Computed values

formula  symmetry  case  functional  d(Zr–S) of the most stretched bond at tensile strain ε = 10% [angstrom]  d(Zr–S) of the most stretched bond at tensile strain ε = 12.5% [angstrom]  d(Zr–S) of the most stretched bond at tensile strain ε = 15% [angstrom]
ZrS2  P-3m1  1T polytype, in tension along [0001], other stresses relaxed  r2SCAN+rVV10  2.568  2.568  2.568